Simulation summary

At the r2SCAN on HSE06 geometries level, Na on C's site in C (space group Fd-3m) (charge -1, spin 1, about C2v symmetry, nucleus: C with 4 C at 1.52 to 1.55 Å, 2.25 Å from the atom with the most spin, mean of 4 alike) (remark: in a test radical the isotropic part was over 25% off the all-electron value) shows an isotropic ¹³C hyperfine coupling constant of 21.6 MHz and a dipolar ¹³C hyperfine coupling constant T (A∥ = a_iso + 2T) of 2.39 MHz.